{"compound": "Zr₈CN₂ (010) surface", "space_group": "C2/m, #12", "system": "11.5 Å thick film", "method": "DFT (PBEsol)", "electron work function [eV]": 3.08}
{"compound": "palladium sulfide (112̄0) surface", "space_group": "P6₃/mmc, #194", "system": "9.0 Å thick film", "method": "DFT (PBEsol)", "electron work function [eV]": 5.17}
{"compound": "NiHf₂ (100) surface", "space_group": "I4/mcm, #140", "system": "9.5 Å thick film", "method": "hybrid DFT (HSE06)", "electron work function [eV]": 3.15}
{"compound": "CuAg₅Au₆ (001) surface", "space_group": "Immm, #71", "system": "6.1 Å thick film", "method": "SG4", "electron work function [eV]": 4.59}
{"compound": "GaIrSc (100) surface", "space_group": "Pnma, #62", "system": "6.3 Å thick film", "method": "hybrid DFT (HSE06)", "electron work function [eV]": 3.13}
{"compound": "InZnMg", "system": "(112̄0) thin film, ca. 9 Å thick, outermost indium exchanged for aluminum", "method": "hybrid DFT (HSE06)", "electron work function [eV]": 4.16}
{"compound": "Hf2MnRh", "system": "(110) film, about 9 Å thick, with Fe for the outermost Mn", "method": "DFT (PBEsol)", "electron work function [eV]": 4.31}
{"compound": "ruthenium dioxide (110) surface", "space_group": "C2/m, #12", "system": "9.0 Å thick film", "method": "vdW-DF-C09", "electron work function [eV]": 4.48, "expt.": "RuO2 (tetragonal, P42/mnm): work function = 5.2 eV"}
{"compound": "NiMgSi (010) surface", "space_group": "Pnma, #62", "system": "5.9 Å thick film", "method": "HSE12s", "electron work function [eV]": 4.29}
{"compound": "AgAuScY (110) surface", "space_group": "F4̄3m, #216", "system": "9.8 Å thick film", "method": "DFT (PBEsol)", "electron work function [eV]": 3.43}
{"compound": "CaCoGa4", "space_group": "Pmma", "system": "(001) surface, 20.3 Å film", "method": "SG4", "electron work function [eV]": 3.08}
{"compound": "GaRhZr₄ (100) surface", "space_group": "I422, #97", "system": "16.6 Å thick film", "method": "r²SCAN+D3(BJ)+SOC", "electron work function [eV]": 3.31}